compound, system, method, remark, result
H_i in a-In-W-O (In:W = 5:1), "17 electron-trapping sites sampled, Fermi level at the CBM", HSE06 (relaxed in HSE06), "a learned potential made the glass; not checked against measurements; single trapped electrons weren't searched, and may be lower in hybrids", percentage of sites whose stable charge state is +1 94 %; percentage of sites whose stable charge state is -1 6 %
H_i in a-In-Sb-O (In:Sb = 5:1), "12 electron-trapping sites sampled, Fermi level at the CBM", HISS, a learned potential made the glass; not checked against measurements, percentage of sites whose stable charge state is +1 100 %
substitutional H on an O site in amorphous tin zinc oxide (Sn/Zn = 1/1), "12 electron-trapping sites sampled, Fermi level at the CBM", DD-PBE0, a learned potential made the glass; not checked against measurements, percentage of sites whose stable charge state is +1 75 %; percentage of sites whose stable charge state is -1 25 %
"hydrogen-occupied oxygen vacancy (one H) in a-In-Ga-Sn-O, metal atomic ratio In:Ga:Sn = 4:1:1", "11 electron-trapping sites sampled, Fermi level at the CBM", HSE, a learned potential made the glass; not checked against measurements, percentage of sites whose stable charge state is +1 100 %